Computed values

formula, space group, case, theory, remark, result, lab value
"amorphous multicomponent oxide with In, Ga and Zn cations in a mole ratio of 1:3:2", -, "Ga atom (with a share of the trapped electrons; neighbours O at 1.83, 2.02 and 2.05 Å; nearest metal Zn at 2.37 Å; 1.56 Å from the defect) at an O vacancy holding one H (charge -1; as H on metal; the missing O was bonded to 2 Ga and 1 Zn; nearest metals Ga at 1.6 Å, Zn at 1.7 Å, Ga at 1.9 Å, Ga at 2.9 Å and Zn at 3.4 Å)", LAK ΔSCF on r2SCAN geometries, "not checked against measurements; a learned potential made the glass; it may ionize in a larger cell; metals trap two of the electrons, and in HSE06 such forms are almost never as stable as charge +1; without the cell's charged background, about 0.2 eV higher per unit of positive charge", Ga 2p core-level binding energy shift relative to the Ga average in the defect-free film -0.93 eV, -
"amorphous multicomponent oxide with In, Ga and Zn cations in a mole ratio of 2:3:1", -, "O atom (bonded to 2 In and 1 Ga; 2.18 Å from the defect) at interstitial H (charge +1; as a hydroxyl; nearest metals Ga at 2.4 Å, Ga at 2.5 Å, Ga at 2.9 Å, Ga at 2.9 Å and In at 3.4 Å)", HSE06 on r2SCAN geometries, such values missed their lab check; a learned potential made the glass, electric quadrupole coupling constant C_Q of the O-17 nucleus 3.67 MHz, -
protolytic elimination of HBr from TiBr₄ + CH₃SH to form Ti(CH₃S)Br₃ in the gas phase, -, -, CCSD(T)//ωB97X-D3(BJ), "the same calculation in ωB97M-V missed its lab check on activation energies; its basis overbinds saddles with such heavy atoms, so the barrier is probably too low", ΔH‡(298 K) relative to separated reactants on the singlet surface 78.2 kJ mol⁻¹, -
HfZrO4, Pc, "W on Hf's site, polar orthorhombic phase, Hf and Zr in alternate (001) planes, charge 0, spin 1, about C1 symmetry, nucleus: Hf with 7 O at 2.05 to 2.25 Å, 3.53 Å from the atom with the most spin", HSE06, hardly checked against measurements for such a metal; the isotropic part lacks core polarization, isotropic hyperfine coupling constant of ¹⁷⁷Hf 5.41 MHz; dipolar ¹⁷⁷Hf hyperfine coupling constant T (A∥ = a_iso + 2T) 0.34 MHz, -
gas-phase dissociative ionization e⁻ + Ru(CO)(tBu-dad) → Ru(tBu-dad)⁺ + CO + 2 e⁻, -, "tBu-dad: 1,4-di-tert-butyl-1,4-diazabutadiene", r2SCAN-D4//ωB97X-D3(BJ), not checked against measurements; a ground state's spin is unsure, thermodynamic threshold energy at 0 K 7.98 eV, -
homogeneous gas reaction in which GaF₃ and SiCl(CH₃)₃ swap ligands to yield GaClF₂ and SiF(CH₃)₃, -, -, ωB97M-V//ωB97X-D3(BJ), not checked against measurements, ΔH‡(298 K) relative to separated reactants on the singlet surface -36.3 kJ mol⁻¹, -
clean (110)-oriented InAs surface, -, "reaction GeH4(g) → GeH3* + H* (dissociative adsorption; GeH3 goes to the In atom and H to the As atom) at two bonded surface atoms (bare In and bare As), 1.57 nm² surface cell", HSE06-D3(BJ)//r2SCAN+rVV10, r2SCAN+rVV10 missed its lab check on barriers, "activation energy with respect to the adsorbed reactant 1.30 eV; transition-state energy relative to the separated reactants 0.86 eV; reverse activation barrier Ea(rev) 1.17 eV; overall activation energy, largest rise from any state to a later one 1.30 eV", -
zinc-blende GaP, F-43m, "vacancy of P next to interstitial H, charge 0, C2v symmetry, local vibrational mode: the 3rd highest of 3, a bend or wag of H across its bonds to Ga and Ga", RPBE at r2SCAN's lattice, the cell may be too small; may depend on the cell's size and k-points, mode frequency (harmonic) 659 cm^-1, -
gaseous Cu(nacnac)(C2H4)⁺, -, "doublet, cation of: (N,N'-dimethyl-2,4-pentanediiminato)(ethylene)copper", ωB97X-D3(BJ), -, "q_Hirshfeld(Cu) 0.45 e; Hirshfeld charge on the N,N'-dimethyl-2,4-pentanediiminato ligand 0.50 e; Hirshfeld charge of the ethene ligand 0.05 e; Hirshfeld atomic spin population of copper 0.04; Hirshfeld spin population on the N,N'-dimethyl-2,4-pentanediiminato ligand 0.96; Hirshfeld-partitioned spin on the ethylene ligand 0.00", -
surface reaction HCOOH_ads → CHOH_ads + O_ads on Mo(321) with 3.0 × 10¹⁴ cm⁻² of preadsorbed (CH₃)₃CN, -, surface cell area 1.67 nm², harmonic transition-state theory on rev-vdW-DF2, this method missed its lab check on clean surfaces' barriers; the layer rearranges into a lower form than its reference; the layer has a lower arrangement that the search missed; counts from the reactant's rearranged layer; the search may have missed a lower arrangement of the layer, "200 °C forward rate constant, log10(k/s⁻¹) 10.3; 300 °C forward rate constant, log10(k/s⁻¹) 10.8; 400 °C forward rate constant, log10(k/s⁻¹) 11.2; lg(k_rev/s⁻¹) at 300 °C, site-normalised, unit coverages -1.2", -
"hydroxylated HfO₂(001) of the monoclinic phase, with 7.6 bridging OH groups per nm²", -, "reaction O-H* + O-Sn(NMe2)3* → (O)2Sn(NMe2)2* + HNMe2 (later ligand exchange; following O-H* + Sn(NMe2)4 → O-Sn(NMe2)3* + HNMe2; the grafted Sn is bonded to two O and one OH of the surface), 1.06 nm² supercell", HSE06-D3(BJ)//r2SCAN+rVV10, not checked against measurements, "ΔE_rxn (to separated products) 0.41 eV; reaction energy to the bound products, pre-desorption -0.71 eV; E_des of the gas-phase product 1.12 eV", -
amorphous ternary oxide containing indium and gallium in a mole ratio of 2 to 1, -, "In atom (with a share of the trapped electrons; neighbours O at 2.09, 2.15, 2.21 and 2.22 Å; nearest metal Ga at 2.62 Å; 3.38 Å from the defect) at an O vacancy holding one H (charge -1; as H on metal; the missing O was bonded to 2 In and 1 Ga; nearest metals In at 1.9 Å, In at 2.0 Å, Ga at 2.8 Å, In at 3.4 Å and In at 3.4 Å)", r2SCAN, "such values missed their lab check, which had only other elements; a learned potential made the glass; it may ionize in a larger cell; metals trap two of the electrons, and in HSE06 such forms are almost never as stable as charge +1; includes a lasting rearrangement of the glass; the sign means little, as η is near 1", quadrupole coupling constant C_Q of ¹¹⁵In 218 MHz; quadrupolar asymmetry parameter ηQ 0.93, -
first transition state in the aqueous cleavage of the Ti-O bond of Ti(OSiH3)2(OH)-OSiH3 (a cluster model of a silicate of Ti) by HCl, -, "3 further explicit waters, etchant at 1 mol/L, its parts already together, a path on which the metal first binds the new group; at this point: Ti-Cl forms", B3LYP-D4/C-PCM, -, "interatomic distance r(Ti-O) for the bond to the departing group 2.208 Å; imag. freq. (abs. value) 166 cm^-1; internuclear distance of the nascent Ti–Cl bond 3.008 Å; ∠(forming bond, bond to LG) 87 °", -
Ir diffusing along the (101̄2)[12̄10] STGB of hcp Ru, -, -, r2SCAN, this method missed its lab check, migration energy of the Ir–vacancy pair on Ru sites along [12̄10] 2.33 eV; migration energy of the Ir–vacancy pair on Ru sites along [101̄1̄] 2.77 eV, -
reaction Cu(Me-amd)* → Cu* + Me-amd* on Al-terminated θ-CuAl2(001) precovered with 21.9 Cu per nm², -, "1.46 nm² cell, Me-amd: N,N'-dimethylacetamidinate", r2SCAN+rVV10//rev-vdW-DF2, "the same calculation in rev-vdW-DF2 missed its lab check on clean surfaces' barriers; the surface itself rearranges; the layer rearranges into a lower form than its reference; an adsorbed state may be short-lived; the layer has a lower arrangement that the search missed; the barrier may be too high, as the path starts above the reactants' lowest state; counts from the reactant's rearranged layer; the top may be too high, as its layer is in a higher form than the reactant's; the layer is metastable", forward activation barrier from the adsorbed reactant 0.66 eV, -
tetragonal SrTiO3, I4/mcm, "Tc on Ti's site, charge 0, spin 3/2, about C1 symmetry, nucleus: Tc with 6 O at 1.97 to 2.00 Å, part of the defect and with the most spin", r2SCAN on HSE06 geometries, "transition-metal guests' couplings missed their lab check; some of the distortion may be the host's own; the orbital term is left out, and may be large", isotropic hyperfine coupling constant a_iso of ⁹⁹Tc -315 MHz; technetium-99 anisotropic hyperfine coupling b (A∥ = a + 2b) 0.35 MHz, -
hafnon (hafnium silicate), -, "N–vacancy defect pair (N_O–V_O), charge +2, Cs symmetry, local vibrational mode: the only one, mainly a stretch of Si-N, in a phonon gap", r2SCAN, "its lab check passed, but had no case like this", mode frequency (harmonic) 815 cm^-1; ν̃_harm (¹⁴N → ¹⁵N at the defect's N) 797 cm^-1; harmonic vibrational frequency with silicon-30 substituted for silicon-28 at a site 1.76 Å from the defect's nitrogen atom 809 cm^-1, -
ferroelectric lithium tantalate, R3c, substitutional Ce impurity at the Ta site, HSE06, not checked against measurements, highest stable charge state 3 e; lowest stable net charge -2 e, -
adsorbed C₂H₂ on Si(111):H with every surface Si site bearing one H, -, "non-dissociative adsorption, θ = 0.87 nm⁻²", r2SCAN+rVV10, not checked against measurements, E_ads (negative for stable adsorption) -0.10 eV, -
GaN, F-43m, "in tension along [100], other stresses relaxed", r2SCAN, -, "ε_trans (⊥ load, ⊥ [010]) at ε_axial = +1% -0.3 %; ε_trans (⊥ load, ⊥ [010]) at ε_axial = +2.5% -0.8 %; ε_trans (⊥ load, ⊥ [010]) at ε_axial = +5% -1.6 %; ε_trans (⊥ load, ⊥ [010]) at ε_axial = +7.5% -2.3 %; ε_trans (⊥ load, ⊥ [010]) at ε_axial = +10% -3.0 %; ε_trans (⊥ load, ⊥ [010]) at ε_axial = +12.5% -3.5 %", -
uncovered β-Ga₂O₃ (010) surface, -, "ordered monolayer of the sulfonic acid C4H10O3S (R-SO3H → RSO3* + H*, R = butyl, H* on a surface anion), packing density 4.37 molecules/nm², 3 per supercell", rev-vdW-DF2, this kind of calculation missed its lab check; such tilts were far too large, average inclination of the tails to the substrate normal 30.3 °, -
"antipolar Pbca phase of ZrO₂ with Ge and Ce substituted on 3.12% and 3.12% of the cation sites, respectively", -, "stress-free, Zr₃₀GeCeO₆₄ SQS supercell, one configuration", r2SCAN+rVV10, -, average Bader charge of Ge 2.48 e; average Bader charge of Zr 2.69 e; average Bader charge of Ce 2.41 e; average Bader charge of O -1.34 e, -
6-cation-layer unsupported (101) slab of anatase TiO₂ (space group I41/amd), -, "2×1 in-plane supercell, bare slab, 2 Ga replacing Ti plus 1 O vacancy in a 39 Å² cell, dopants in the topmost cation layer", PBEsol on r2SCAN+rVV10 geometries, not checked against measurements, "solution energy (taking up β-Ga2O3 and giving off rutile TiO2) 0.609 eV per Ga; Δ(E_vac,near − E_vac,far) on doping (faces near to and far from the dopants) -0.43 eV", -
gas-phase oxidative addition Rh(MeCp) + CH4 → RhH(MeCp)(CH3), -, -, transition-state theory with Eckart tunneling on PBE0-D3(BJ)//ωB97X-D3(BJ), "the same calculation in ωB97M-V missed its lab check on rates; needs a change of spin, so may be far slower; may be far slower at low pressure", base-10 logarithm of the bimolecular rate constant in cm³ molecule⁻¹ s⁻¹ for the singlet path at 100 °C in the high-pressure limit -13.8; base-10 logarithm of the bimolecular rate constant in cm³ molecule⁻¹ s⁻¹ for the singlet path at 200 °C in the high-pressure limit -13.7; base-10 logarithm of the bimolecular rate constant in cm³ molecule⁻¹ s⁻¹ for the singlet path at 300 °C in the high-pressure limit -13.6; base-10 logarithm of the bimolecular rate constant in cm³ molecule⁻¹ s⁻¹ for the singlet path at 400 °C in the high-pressure limit -13.5, -
"amorphous multicomponent oxide with In, Ga and Zn cations in a mole ratio of 3:2:1", -, "O atom (bonded to 2 In and 2 Zn; 3.60 Å from the defect) at interstitial H (charge -1; as a hydroxyl; nearest metals Ga at 2.5 Å, In at 2.6 Å, Zn at 2.6 Å, Zn at 3.0 Å and In at 3.1 Å)", LAK on r2SCAN geometries, "such values missed their lab check; a learned potential made the glass; it may ionize in a larger cell; metals trap two of the electrons, and in HSE06 such forms are almost never as stable as charge +1; includes a lasting rearrangement of the glass", electric quadrupole coupling constant C_Q of the O-17 nucleus -2.46 MHz, -
activated complex for fluorine diffusion into the scandium-terminated (010) face of ScSi, -, "axes c < a < b, the most weakly bound atom of an adsorbed layer of 10.3 F atoms/nm² (6 per cell), with the others left on the surface, between its most stable site on the surface and that up to 2.15 Å deep", rev-vdW-DF2, the saddle leads to a state with another adatom moved, "max. host atom displacement (combined effect of all F in the cell) 2.12 Å; host deformation energy E_def (per cell, all F atoms combined) 6.68 eV", -
zinc telluride, F4̄3m, -, r2SCAN, -, lattice constant a 6.116 Å, a = 6.104 Å (300 K)
zirconium carbide, Fm3̄m, "solute Pt atoms, rich limits from the elemental reference phases or the onset of spontaneous vacancy formation, neglecting secondary compound phases", r2SCAN, this method missed its lab check; this route is in doubt, "activation energy for Zr-vacancy-mediated diffusion at equilibrium under Zr-rich conditions, referenced to the most stable site 12.48 eV; equilibrium activation energy Q for diffusion via Zr vacancies in the C-rich limit, measured from its lowest-energy site 9.27 eV", -
amorphous SiO2 with 2.1 OSiMe3 and 2.1 OH per nm², -, "recoil ejection of Si(OH)2 from the surface, kick along the outward normal to the group Si(OH)2 as a whole, which has 2 Si-O bonds to the surface and whose Si lies 4.83 Å below the highest atom, 1.45 nm² cell at 0 K, one trajectory after a recoil of 17.43 eV, the departing fragment being the kicked atoms with any ligands that hung on them, less any that have broken away", r2SCAN molecular dynamics, "may be off, as the trajectory didn't conserve energy well; a learned potential made the glass", normal-component kinetic energy of the leaving fragment at 7.37 fs 15.24 eV; normal-component kinetic energy of the leaving fragment at 14.98 fs 11.71 eV; normal-component kinetic energy of the leaving fragment at 24.79 fs 7.31 eV; normal-component kinetic energy of the leaving fragment at 35.83 fs 4.84 eV; normal-component kinetic energy of the leaving fragment at 49.29 fs 3.75 eV; normal-component kinetic energy of the leaving fragment at 65.87 fs 2.23 eV, -
aqueous cleavage of the Sn-O bond of Sn(CH3)(OH)2-OSn(OH)2CH3 (a cluster model of a tin-oxo resist) by oxalic acid, -, "3 additional explicit H₂O, etchant at 1 mol L⁻¹, path starting with binding of the new group at the metal center", r2SCAN-D4/SMD//B3LYP-D4, "this method missed its lab check; includes the metal's uptake of water; the metal may hold too few waters; forms with a further bridge, which can be much lower, were left out", "complexation free energy at 25 °C (reactant complex minus separated reactants) -53.9 kJ mol⁻¹; activation free energy from the separated reactants to the first transition state (Sn–O bond formation) at 25 °C -24.1 kJ mol⁻¹; free energy of intermediate 1 (bond not yet cleaved, new ligand other than water bound to the metal) at 25 °C with respect to the separated reactants -58.6 kJ mol⁻¹; Gibbs free energy change at 25 °C from the separated reactants to the second intermediate, with the bond intact and a new non-water ligand on the metal center -98.9 kJ mol⁻¹; free energy of the third transition state (Sn-O bond breaking) with respect to the isolated reactants at 25 °C -61.0 kJ mol⁻¹; Gibbs free energy of the product complex relative to the separated reactants at 25 °C -80.5 kJ mol⁻¹", -
Ta(CH₃)₃(NH₂)Cl + NH₃ → Ta(CH₃)₃(NH₂)₂ + HCl protolysis transition state in the gas phase, -, singlet reaction channel, ωB97X-D3(BJ), -, unsigned imaginary frequency νi 532 cm^-1; sum of Hirshfeld atomic charges Σq over the fragment from reactant 1 -0.07 e, -
layered hexagonal (held flat) ZnO with Ca on 25% of the cation sites, -, "clamped to the wurtzite phase's (0001) plane at +1% biaxial strain, one quasi-random Zn36Ca12O48 cell", r2SCAN+rVV10, -, average Bader charge of Zn 1.28 e; average Bader charge of Ca 1.52 e; average Bader charge of O -1.34 e, -